{"compound": "Na2CdSiO4", "space_group": "No. 25", "method": "PBE", "remark": "doubtful: it includes the strain energy of another functional's geometry", "heat of formation [eV/atom]": -1.54}
{"compound": "Sr2HfZrO6 (strontium hafnium zirconium oxide)", "space_group": "No. 53", "method": "PBEsol", "heat of formation [eV/atom]": -3.46}
{"compound": "PtPdSi2 (platinum palladium silicide)", "space_group": "No. 31", "method": "PBE", "heat of formation [eV/atom]": -0.61}
{"compound": "ordered ZnSe0.25S0.75", "space_group": "No. 215", "method": "PET-MAD-S 1.6 (machine-learned potential)", "heat of formation [eV/atom]": -0.98}
{"compound": "Cu3BiS3", "space_group": "P212121", "method": "MACE-MPA-0 (machine-learned potential)", "heat of formation [eV/atom]": -0.22, "measured": "formation enthalpy -209.9 kJ/mol (298 K, EMF)"}
{"compound": "ordered In0.4Al0.6As", "space_group": "No. 44", "method": "LDA", "remark": "doubtful: it includes the strain energy of another functional's geometry", "heat of formation [eV/atom]": -0.37}
{"compound": "TlAlSe2 (thallium aluminum selenide)", "space_group": "No. 140", "method": "PBEsol", "heat of formation [eV/atom]": -0.70}
{"compound": "GaAl2AsSb2", "space_group": "No. 44", "method": "PET-MAD-S 1.6 (machine-learned potential)", "heat of formation [eV/atom]": -0.32}
{"compound": "Sb2Te3", "space_group": "No. 62", "method": "PBE+D3(BJ)", "heat of formation [eV/atom]": -0.08, "measured": "Sb2Te3 (rhombohedral, R-3m): formation enthalpy -56.5 kJ/mol, or -0.117 eV/atom (298 K)"}
{"compound": "TiTaGe2Si2", "space_group": "No. 5", "method": "LDA", "remark": "doubtful: it includes the strain energy of another functional's geometry", "heat of formation [eV/atom]": -0.48}
{"compound": "Ta2W2C3N", "space_group": "No. 42", "method": "PBEsol", "heat of formation [eV/atom]": -0.51}
{"compound": "W2MoS6 (tungsten molybdenum sulfide)", "space_group": "No. 8", "method": "PBE+D3(BJ)", "heat of formation [eV/atom]": -0.98}